Calculated properties

Q: What does DFT-HSE06 give for MgPd₅As [P4/mmm, no. 123]?
A: The formation energy per atom is -0.70 eV atom⁻¹.

Task: estimate the PET-MAD-S 1.6+D3(BJ) (machine-learned potential) result for CsSnAlF₆ [P1, no. 1].
Answer: formation energy per atom -3.24 eV atom⁻¹

Task: estimate the DFT-r2SCAN result for Pd₂CuAl [I4/mmm, no. 139].
Answer: formation energy per atom -0.65 eV atom⁻¹

Q: What does PET-MAD-S 1.6 (machine-learned potential) give for ordered ZnYCuAs₁.₅P₀.₅ [Cm, no. 8]?
A: The formation energy per atom is -0.84 eV atom⁻¹.

Task: estimate the DFT (LDA) result for Ca₃ZnAl₃Ga₂ [P-62m, no. 189] (remark: doubtful: it includes the strain energy of another functional's geometry).
Answer: formation energy per atom -0.42 eV atom⁻¹

Task: estimate the DFT-r2SCAN result for Ru₅IrNi₃ [P31m, no. 157].
Answer: formation energy per atom 0.14 eV atom⁻¹

Task: estimate the r2SCAN+SOC result for ZrRhPtPd [Pmmm, no. 47].
Answer: formation energy per atom -0.91 eV atom⁻¹

Q: What does DFT-PBEsol give for ordered Cd₀.₂Hg₀.₄Mg₀.₄Te [R3m, no. 160]?
A: The formation energy per atom is -0.46 eV atom⁻¹.

Q: What does MACE-MPA-0 (machine-learned potential) give for thoreaulite (SnTa₂O₆)?
A: The formation energy per atom is -2.70 eV atom⁻¹.

Q: What does DFT-HSE06 give for BaSbBiO₆ [P312, no. 149]?
A: The formation energy per atom is -1.62 eV atom⁻¹.

Q: What does DFT (LDA) give for Ni₆InSb [P-6m2, no. 187] (remark: doubtful: it includes the strain energy of another functional's geometry)?
A: The formation energy per atom is -0.16 eV atom⁻¹.

Task: estimate the DFT-PBEsol result for YNi₂GeP [I4mm, no. 107].
Answer: formation energy per atom -0.96 eV atom⁻¹